Simulation summary

CaOCl in C2/m
functional: rVV10
remark: without LO-TO splitting
highest optical phonon frequency at Γ: 816 cm-1

GaNb₄Sb₂ in No. 140
functional: PET-OMat-S (machine-learned potential)
remark: without LO-TO splitting
highest optical phonon frequency at Γ: 322 cm-1

CoV₁₀ in No. 12
functional: MEAM (force field)
remark: without LO-TO splitting
highest optical phonon frequency at Γ: 254 cm-1

CuWTa₂ in No. 123
functional: EAM (force field)
remark: doubtful: it relaxed to a cell whose proportions differ from the given one's by over 8%; without LO-TO splitting
highest optical phonon frequency at Γ: 203 cm-1